{"compound": "ScIn2AlN4", "space_group": "R3m", "system": "(11-20) surface, 6.3 Å film", "method": "HSE06 hybrid DFT", "theoretical band gap [eV]": 0.56}